Relaxed structures from a DFT study of CHC(C)O adsorbed on Al/Ru-terminated RuAl(110)

They can include metastable forms and reference structures, such as a clean host or a free molecule. Learned potentials proposed many of the starting structures, and made any amorphous part.

A slab (Al32C3HORu32), relaxed in rev-vdW-DF2 with the first 32 atoms held:
69
Lattice="10.3674 0 0 -3.4558 9.7744 0 0 0 22.5" pbc="T T F"
Ru 0.864 1.222 6
Al 3.456 1.222 6
Ru 6.048 1.222 6
Al 8.639 1.222 6
Al 0 3.665 6
Ru 2.592 3.665 6
Al 5.184 3.665 6
Ru 7.776 3.665 6
Ru -0.864 6.109 6
Al 1.728 6.109 6
Ru 4.32 6.109 6
Al 6.912 6.109 6
Al -1.728 8.553 6
Ru 0.864 8.553 6
Al 3.456 8.553 6
Ru 6.048 8.553 6
Al 0 0 8.116
Ru 2.592 0 8.116
Al 5.184 0 8.116
Ru 7.776 0 8.116
Ru -0.864 2.444 8.116
Al 1.728 2.444 8.116
Ru 4.32 2.444 8.116
Al 6.912 2.444 8.116
Al -1.728 4.887 8.116
Ru 0.864 4.887 8.116
Al 3.456 4.887 8.116
Ru 6.048 4.887 8.116
Ru -2.592 7.331 8.116
Al 0 7.331 8.116
Ru 2.592 7.331 8.116
Al 5.184 7.331 8.116
Ru 6.053 1.217 10.231
Al 8.647 1.234 10.225
Al 3.476 1.262 10.204
Al -0.024 3.655 10.217
Ru 2.593 3.69 10.193
Al 5.186 3.661 10.198
Ru 7.768 3.658 10.215
Ru -0.861 6.099 10.205
Al 1.733 6.135 10.202
Ru 4.324 6.102 10.206
Al 6.918 6.108 10.236
Al -1.756 8.521 10.184
Al 3.45 8.534 10.197
Ru 0.843 8.579 10.212
Ru 6.039 8.552 10.218
Ru 0.88 1.207 10.286
Ru 9.493 2.446 12.341
Al 1.718 2.658 12.257
Ru 5.997 4.828 12.303
Al 3.436 4.888 12.348
Al 8.57 4.891 12.329
Ru 0.791 4.981 12.268
Ru -2.532 7.338 12.334
Al 0.053 7.345 12.325
Ru 2.632 7.32 12.305
Al 5.219 7.29 12.336
Ru -0.786 9.729 12.317
Al 1.764 9.735 12.324
Ru 4.275 9.747 12.286
Al 6.921 2.426 12.357
Al 6.785 9.713 12.411
Ru 4.267 2.408 12.471
C 3.103 1.351 13.652
O 0.869 2.134 13.833
C -2.223 9.473 13.938
C 1.723 1.052 14.02
H -1.928 8.74 14.694

A slab (Al32C3HORu32), relaxed in rev-vdW-DF2 with the first 32 atoms held:
69
Lattice="10.3674 0 0 -3.4558 9.7744 0 0 0 22.5" pbc="T T F"
Ru 0.864 1.222 6
Al 3.456 1.222 6
Ru 6.048 1.222 6
Al 8.639 1.222 6
Al 0 3.665 6
Ru 2.592 3.665 6
Al 5.184 3.665 6
Ru 7.776 3.665 6
Ru -0.864 6.109 6
Al 1.728 6.109 6
Ru 4.32 6.109 6
Al 6.912 6.109 6
Al -1.728 8.553 6
Ru 0.864 8.553 6
Al 3.456 8.553 6
Ru 6.048 8.553 6
Al 0 0 8.116
Ru 2.592 0 8.116
Al 5.184 0 8.116
Ru 7.776 0 8.116
Ru -0.864 2.444 8.116
Al 1.728 2.444 8.116
Ru 4.32 2.444 8.116
Al 6.912 2.444 8.116
Al -1.728 4.887 8.116
Ru 0.864 4.887 8.116
Al 3.456 4.887 8.116
Ru 6.048 4.887 8.116
Ru -2.592 7.331 8.116
Al 0 7.331 8.116
Ru 2.592 7.331 8.116
Al 5.184 7.331 8.116
Ru 0.869 1.197 10.22
Al 3.426 1.181 10.175
Al 8.642 1.276 10.158
Al -0.011 3.669 10.214
Ru 2.585 3.664 10.183
Al 5.215 3.707 10.193
Ru 7.768 3.672 10.231
Ru -0.867 6.107 10.221
Al 1.719 6.118 10.211
Ru 4.34 6.112 10.208
Al 6.922 6.118 10.225
Al -1.732 8.536 10.22
Al 3.408 8.536 10.163
Ru 0.859 8.562 10.245
Ru 6.033 1.24 10.285
Ru 6.015 8.572 10.281
Ru 4.116 2.592 12.241
Ru 4.575 9.611 12.157
Ru 9.502 2.399 12.296
Al 1.614 2.494 12.308
Ru 0.829 4.919 12.3
Al 3.375 4.966 12.284
Ru -2.566 7.305 12.332
Ru 2.639 7.335 12.3
Al 0.209 0.002 12.439
Al 7.022 2.322 12.4
Al 8.611 4.856 12.385
Al 5.251 7.138 12.422
Al 0.011 7.36 12.374
Al 1.949 9.725 12.405
Ru 2.785 0.09 12.473
Ru 6.021 4.679 12.503
C 3.852 1.205 13.669
O 6.232 1.208 13.803
C 5.071 3.391 13.937
C 5.048 1.931 14.037
H 4.496 3.94 14.695

A slab (Al32C3HORu32), relaxed in rev-vdW-DF2 with the first 32 atoms held:
69
Lattice="10.3674 0 0 -3.4558 9.7744 0 0 0 22.5" pbc="T T F"
Ru 0.864 1.222 6
Al 3.456 1.222 6
Ru 6.048 1.222 6
Al 8.639 1.222 6
Al 0 3.665 6
Ru 2.592 3.665 6
Al 5.184 3.665 6
Ru 7.776 3.665 6
Ru -0.864 6.109 6
Al 1.728 6.109 6
Ru 4.32 6.109 6
Al 6.912 6.109 6
Al -1.728 8.553 6
Ru 0.864 8.553 6
Al 3.456 8.553 6
Ru 6.048 8.553 6
Al 0 0 8.116
Ru 2.592 0 8.116
Al 5.184 0 8.116
Ru 7.776 0 8.116
Ru -0.864 2.444 8.116
Al 1.728 2.444 8.116
Ru 4.32 2.444 8.116
Al 6.912 2.444 8.116
Al -1.728 4.887 8.116
Ru 0.864 4.887 8.116
Al 3.456 4.887 8.116
Ru 6.048 4.887 8.116
Ru -2.592 7.331 8.116
Al 0 7.331 8.116
Ru 2.592 7.331 8.116
Al 5.184 7.331 8.116
Ru 6.047 1.237 10.224
Al 8.634 1.229 10.201
Al 3.491 1.275 10.174
Al -0.009 3.663 10.202
Ru 2.595 3.672 10.22
Al 5.185 3.673 10.228
Ru 7.775 3.667 10.232
Ru -0.867 6.104 10.213
Al 1.74 6.111 10.205
Ru 4.325 6.109 10.218
Al 6.906 6.106 10.226
Al -1.771 8.496 10.195
Al 3.457 8.544 10.205
Ru 0.857 8.563 10.189
Ru 6.04 8.557 10.225
Ru 0.875 1.186 10.266
Ru -0.718 9.659 12.226
Ru 7.745 0.025 12.281
Ru 9.394 2.507 12.278
Al 1.584 2.55 12.28
Ru 0.835 4.921 12.295
Ru 6.029 4.905 12.333
Al 0.073 7.282 12.289
Ru 2.63 7.301 12.298
Al 1.809 9.725 12.298
Al 10.237 0.024 12.389
Al 6.799 2.464 12.369
Al 3.46 4.862 12.36
Al 8.594 4.954 12.357
Al 5.219 7.349 12.379
Ru 4.131 2.335 12.51
Ru -2.547 7.468 12.51
C 2.85 1.305 13.637
O 0.436 1.018 13.9
C -1.599 8.8 13.914
C 1.714 0.493 14.022
H -0.989 8.304 14.683

A slab (Al32C3HORu32), relaxed in rev-vdW-DF2 with the first 32 atoms held:
69
Lattice="10.3674 0 0 -3.4558 9.7744 0 0 0 22.5" pbc="T T F"
Ru 0.864 1.222 6
Al 3.456 1.222 6
Ru 6.048 1.222 6
Al 8.639 1.222 6
Al 0 3.665 6
Ru 2.592 3.665 6
Al 5.184 3.665 6
Ru 7.776 3.665 6
Ru -0.864 6.109 6
Al 1.728 6.109 6
Ru 4.32 6.109 6
Al 6.912 6.109 6
Al -1.728 8.553 6
Ru 0.864 8.553 6
Al 3.456 8.553 6
Ru 6.048 8.553 6
Al 0 0 8.116
Ru 2.592 0 8.116
Al 5.184 0 8.116
Ru 7.776 0 8.116
Ru -0.864 2.444 8.116
Al 1.728 2.444 8.116
Ru 4.32 2.444 8.116
Al 6.912 2.444 8.116
Al -1.728 4.887 8.116
Ru 0.864 4.887 8.116
Al 3.456 4.887 8.116
Ru 6.048 4.887 8.116
Ru -2.592 7.331 8.116
Al 0 7.331 8.116
Ru 2.592 7.331 8.116
Al 5.184 7.331 8.116
Ru 6.016 1.174 10.133
Ru 0.853 1.204 10.208
Al 3.437 1.224 10.207
Al 8.645 1.216 10.239
Al 0.012 3.668 10.18
Ru 2.595 3.67 10.216
Al 5.159 3.699 10.234
Ru 7.797 3.701 10.228
Ru -0.867 6.102 10.218
Al 1.729 6.129 10.227
Ru 4.326 6.104 10.234
Al 6.901 6.115 10.229
Al -1.711 8.542 10.224
Al 3.479 8.55 10.239
Ru 0.876 8.56 10.213
Ru 6.053 8.561 10.222
Al 6.761 2.398 11.977
Al 1.794 2.402 12.334
Ru 0.855 4.825 12.286
Al 3.41 4.958 12.314
Ru 7.76 7.325 12.296
Ru 2.608 7.395 12.324
Al 5.17 7.362 12.346
Al -3.396 9.749 12.319
Ru -0.822 9.771 12.303
Al 5.2 0.029 12.366
Ru -0.738 2.45 12.37
Ru 4.329 2.463 12.405
Al -1.687 4.898 12.434
Al 0.016 7.301 12.351
Ru 7.813 0.156 12.478
Ru 5.998 4.905 12.502
C 7.997 2.002 13.498
C 5.681 3.191 13.782
C 7.176 3.063 13.929
O 7.671 4.38 13.955
H 5.101 3.386 14.704

A slab (Al32C3HORu32), relaxed in rev-vdW-DF2 with the first 32 atoms held:
69
Lattice="10.3674 0 0 -3.4558 9.7744 0 0 0 22.5" pbc="T T F"
Ru 0.864 1.222 6
Al 3.456 1.222 6
Ru 6.048 1.222 6
Al 8.639 1.222 6
Al 0 3.665 6
Ru 2.592 3.665 6
Al 5.184 3.665 6
Ru 7.776 3.665 6
Ru -0.864 6.109 6
Al 1.728 6.109 6
Ru 4.32 6.109 6
Al 6.912 6.109 6
Al -1.728 8.553 6
Ru 0.864 8.553 6
Al 3.456 8.553 6
Ru 6.048 8.553 6
Al 0 0 8.116
Ru 2.592 0 8.116
Al 5.184 0 8.116
Ru 7.776 0 8.116
Ru -0.864 2.444 8.116
Al 1.728 2.444 8.116
Ru 4.32 2.444 8.116
Al 6.912 2.444 8.116
Al -1.728 4.887 8.116
Ru 0.864 4.887 8.116
Al 3.456 4.887 8.116
Ru 6.048 4.887 8.116
Ru -2.592 7.331 8.116
Al 0 7.331 8.116
Ru 2.592 7.331 8.116
Al 5.184 7.331 8.116
Ru 4.295 6.064 10.143
Ru 0.854 1.215 10.225
Al 3.439 1.233 10.227
Ru 6.032 1.224 10.213
Al 8.628 1.23 10.189
Al 0.01 3.669 10.211
Ru 2.586 3.679 10.213
Al 5.187 3.653 10.194
Ru 7.773 3.669 10.219
Ru -0.873 6.107 10.235
Al 6.936 6.104 10.237
Al -1.716 8.544 10.214
Ru 0.871 8.559 10.22
Al 3.437 8.575 10.223
Ru 6.079 8.581 10.232
Al 1.718 6.131 10.251
Al 5.09 7.274 11.999
Al 5.121 0.07 12.329
Ru 9.481 2.422 12.283
Ru 4.336 2.521 12.293
Al -1.676 4.849 12.316
Ru 0.883 4.862 12.32
Ru -0.882 9.737 12.282
Ru 7.726 0.059 12.394
Al 1.737 2.421 12.355
Al 6.896 2.462 12.354
Al 3.442 4.938 12.364
Ru 6.045 4.918 12.42
Al 0.059 7.299 12.355
Ru 2.639 7.415 12.407
Al 10.325 0.041 12.461
Ru -2.519 7.281 12.458
C 6.278 6.5 13.56
C 4.438 8.28 13.733
C 5.787 7.775 13.99
O 6.85 8.674 13.974
H 3.594 7.806 14.326

A slab (Al32C3HORu32), relaxed in rev-vdW-DF2 with the first 32 atoms held:
69
Lattice="10.3674 0 0 -3.4558 9.7744 0 0 0 22.5" pbc="T T F"
Ru 0.864 1.222 6
Al 3.456 1.222 6
Ru 6.048 1.222 6
Al 8.639 1.222 6
Al 0 3.665 6
Ru 2.592 3.665 6
Al 5.184 3.665 6
Ru 7.776 3.665 6
Ru -0.864 6.109 6
Al 1.728 6.109 6
Ru 4.32 6.109 6
Al 6.912 6.109 6
Al -1.728 8.553 6
Ru 0.864 8.553 6
Al 3.456 8.553 6
Ru 6.048 8.553 6
Al 0 0 8.116
Ru 2.592 0 8.116
Al 5.184 0 8.116
Ru 7.776 0 8.116
Ru -0.864 2.444 8.116
Al 1.728 2.444 8.116
Ru 4.32 2.444 8.116
Al 6.912 2.444 8.116
Al -1.728 4.887 8.116
Ru 0.864 4.887 8.116
Al 3.456 4.887 8.116
Ru 6.048 4.887 8.116
Ru -2.592 7.331 8.116
Al 0 7.331 8.116
Ru 2.592 7.331 8.116
Al 5.184 7.331 8.116
Al 3.467 1.216 10.222
Ru 6.068 1.217 10.232
Al 8.636 1.224 10.224
Ru 0.879 1.255 10.176
Ru 7.787 3.648 10.232
Al 0.009 3.691 10.198
Ru 2.599 3.663 10.198
Al 5.183 3.666 10.231
Ru -0.867 6.122 10.223
Al 1.736 6.103 10.233
Ru 4.325 6.104 10.198
Al 6.921 6.1 10.222
Al -1.71 8.54 10.238
Al 3.435 8.536 10.198
Ru 6.021 8.527 10.176
Ru 0.85 8.551 10.223
Al -3.387 9.726 12.033
Ru 4.303 2.415 12.317
Al 1.745 2.458 12.322
Al 6.859 2.481 12.328
Ru 0.843 4.848 12.311
Al 3.458 4.886 12.338
Ru 6.069 4.912 12.317
Al 0.045 7.299 12.321
Al 5.176 7.31 12.322
Ru 2.622 7.364 12.31
Ru 2.552 0.004 12.435
Ru 7.827 0.012 12.429
Ru 9.51 2.39 12.429
Al -1.725 4.91 12.354
Ru 7.758 7.367 12.435
Al 1.708 9.764 12.354
C 9.244 0.794 13.519
C -2.433 9.051 13.769
C 10.239 0.09 14.461
H -1.843 8.634 14.605
O 10.16 0.149 15.668
